DFT results

Zr2HfCN2 (space group I4/mmm) by PET-OMat-S (machine-learned potential) => G_VRH 150.9 GPa, VRH Young's modulus 373.2 GPa, elastic stiffness c11 432.4 GPa, elastic stiffness c12 169.0 GPa, elastic stiffness c13 111.0 GPa, elastic stiffness c33 480.8 GPa